r²SCAN+rVV10 gives a ferroelectric Pca2_1 Hf0.5Zr0.5O2(001) film sandwiched between Ta-terminated TaN(111) electrodes under short-circuit conditions (8 cation planes thick, ordered alloy, rock-salt TaN strained to fit the film, abrupt single-domain model, polarization counted from cubic fluorite, with 1/2 O removed and 1/2 F added for each outermost cation at its top interface, polarized away from the top interface, planes counted from the interface that the polarization points away from) (remark: not checked against measurements) a mean net Bader charge on the cations of cation layer 7 of 2.66 e and a mean net Bader charge on the cations of cation layer 8 of 2.15 e.
r2SCAN meta-GGA predicts that a freestanding 0.56-nm-diameter nanowire oriented along the [110] direction of zirconium trialuminide (I4/mmm) (D023 structure, 8 atoms per repeat, as Al6Zr2) (remark: partly reconstructed from the ideal cut; magnetic here, unlike the bulk, perhaps spuriously) has a highest atom-resolved magnetic moment of 0.37 μB, a minimum local magnetic moment (negative if antiparallel to the largest) of -0.01 μB and a sum of local magnetic moments per 8-atom cell of 0.76 μB.
HSE06 hybrid DFT predicts that a carbon-for-oxygen substitution in A-lanthanum oxide (net spin 2 μB at charge 0 and 1 μB at charge -1) (remark: such values missed their lab check) has a spectral width of the emission at T = 0 K (e⁻ capture, initial q = 0) of 0.41 eV.
r2SCAN meta-GGA predicts that a silver-for-magnesium substitution in magnesium oxide (Fm-3m) (net spin 1 μB at charge +2 and 2 μB at charge +1) (remark: one charge would lose its carrier to a band) has an offset ΔQ of the potential energy curve minima for charge states +2 and +1 of 1.15 amu^½ Å and a largest atomic displacement between the +2 and +1 charge states of 0.11 Å.
r²SCAN ΔSCF on r²SCAN+rVV10 geometries predicts that a surface W atom (bonded to 10 W, and to Al of the adsorbate; level with the adsorbate-free surface's top heavy atom; one of 4 alike) beside the adsorbed product of the step AlMe2* → AlMe* + Me* (earlier: AlMe3 monomer dissociates at its bond to Me) on bare W(110) slab (coverage 0.88 per nm²) (remark: its lab check passed, but had no case like this; the product may have lower forms) has a BE(W 4f7/2) relative to the Fermi edge with single-line experimental calibration of 30.93 eV, a ΔBE(W 4f7/2) vs. the substrate peak of -0.46 eV, a ΔBE_initial(W 4f7/2) vs. substrate peak of -0.34 eV and a screening component of the substrate-referenced tungsten 4f7/2 binding-energy shift of -0.12 eV.
r2SCAN meta-GGA predicts that a tellurium-for-arsenic substitution complexed with a hydrogen interstitial defect in zinc blende gallium arsenide (charge 0) (remark: such values missed their lab check; one k-point can split like atoms by about 0.3 eV) has an As 3d ΔBE (initial state, defective minus perfect crystal, 3-atom average at 2.5 Å from the defect center) of -0.15 eV, an As 3d ΔBE (initial state, defective minus perfect crystal, 3-atom average at 4.6 Å from the defect center) of -0.08 eV and an As 3d initial-state CLS (binding-energy scale, perfect-crystal reference) of one atom at a distance of 4.8 Å from the defect centre of 0.06 eV.
rev-vdW-DF2 gives the reaction tmm* → CH2C(CH)CH2* + H* on Al/Ru-terminated RuAl(110) (tmm: trimethylenemethane) a transition-state C–H bond length for the bond being broken of 1.59 Å, an imaginary frequency of the transition state (magnitude, rigid slab) of 807 1/cm, a transition-state net Bader charge of the adsorbate of -0.97 e and a ZPE difference between transition state and initial state of -0.18 eV.
r²SCAN+rVV10 gives ZrO2:(La,Nb) in the polar Pca2₁ phase, on 6.25% and 6.25% of cation sites respectively (clamped to the polar phase's (001) plane at +2% biaxial strain, in its own lowest orientation, one quasi-random Zr28La2Nb2O64 cell) (remark: not checked against measurements) an energy relative to the polar o-phase (Pca2_1) film of -9.8 meV per formula unit.
HSE06 hybrid DFT predicts that an O atom (bonded to 1 H at 0.97 Å and 2 Hf at 2.10 to 2.29 Å; bonded to the added H; 1.4 Å into the amorphous HfO2 from the interface) at an O vacancy with added 2 H (charge +4; 0.7 Å into the amorphous HfO2 from the interface) in a stack of non-crystalline HfO2 layer over a non-crystalline In3GaZn2O8 underlayer (remark: one small model of the interface; includes a wider rearrangement of the stack; the passivant doesn't stay bonded at the defect) has an IAO atomic charge of oxygen in the electronic ground state of -0.80 e.
r²SCAN ΔSCF on HSE06 geometries gives a Ge atom (bonded to 1 Si at 2.50 Å and 2 Ge at 2.54 to 2.56 Å; 0.0 Å from the defect's centre; 0.1 Å into the Si0.25Ge0.75 from the interface) at a Ge dangling bond (backed by two Ge and one Si) (charge -1; 0.1 Å into the Si0.25Ge0.75 from the interface) in a stack of SiO2/relaxed Si0.25Ge0.75(001) (remark: atoms' shifts narrowly missed their lab check; one small model of the interface; the alloy is an ordered stand-in) a Ge 2p XPS chemical shift relative to the average binding energy inside defect-free Si0.25Ge0.75 of -1.18 eV.
HSE06-D3(BJ)//r²SCAN+rVV10 with a ωB97M-V cluster correction gives the etch step (*Ge)GeCl3 + *Ge-Cl → *Ge-*Ge + GeCl4(g), where the two that stay were already bonded before the step (GeCl4 leaving, with a neighbour's Cl; once the site has reacted with 2 HCl) on Ge(111), with one Cl on each top Ge atom (1.25 nm² cell) (remark: r2SCAN+rVV10 missed its lab check on barriers; includes the strain of a crowded layer; its electronic state is in doubt) an overall barrier including desorption (largest rise from any state to a later one) of 0.65 eV.
ωB97X-D3(BJ) predicts that the gas-phase insertion IrH(PF3)4 + SiH2 → Ir(SiH3)(PF3)4 has a ΔS_rxn at 298 K and 1 bar of -184.1 J/(mol K) and a ΣZPE(products) − ΣZPE(reactants) of 18.8 kJ mol⁻¹.
optB88-vdW//rev-vdW-DF2 predicts that atomic N adsorbed on Ir(111) precovered with 1.9 (MeCp) per nm² (1.61 nm² cell) (remark: the same calculation in rev-vdW-DF2 missed its lab check on clean surfaces) has an energy of formation from NH3(g) and H2(g) of 0.58 eV.
rev-vdW-DF2 gives the reaction Co(acac)3* → Co(acac)2* + acac* on Co/Si-terminated CoSi2(110) (acac: acetylacetonate) (remark: DFT didn't follow the whole path) a transition-state Co–O bond length for the bond being broken of 3.01 Å, an imaginary frequency of the transition state (magnitude, rigid slab) of 109 1/cm, a transition-state net Bader charge of the adsorbate of -2.76 e and a ZPE difference between transition state and initial state of -0.07 eV.
HSE06 on r²SCAN geometries gives a Ga atom (bonded to 4 O and 1 H; to 4 O without the defect; 1.51 Å from the defect) at an O vacancy holding one H (charge -1; as H on metal; the missing O was bonded to 3 Ga; nearest metals Ga at 1.5 Å, Ga at 2.0 Å, Zn at 2.7 Å, Ga at 2.8 Å and Zn at 3.4 Å) in amorphous gallium zinc oxide with an atomic Ga:Zn ratio of 2:1 (remark: such values missed their lab check; a learned potential made the glass; metals trap two of the electrons) a nuclear quadrupole coupling constant C_Q of ⁷¹Ga of 7.6 MHz.
r2SCAN meta-GGA gives a Si dangling bond (backed by three N) with added Cl near the interface of SiO2 on Si3N4 (model 2) (2.3 Å into the amorphous Si3N4 from interface 1) (remark: one site in one model; the site was built around H, so may be tight; a lower structure may be missing; not checked against measurements) an energy of reaction for passivation, atoms referenced to Cl2 molecules, Fermi energy at midgap of a-Si3N4 (negative = exothermic) of -3.06 eV and a passivation reaction energy with HCl as source and 1/2 H2 as by-product, EF at mid-gap of amorphous Si3N4 (negative if exothermic) of -2.09 eV.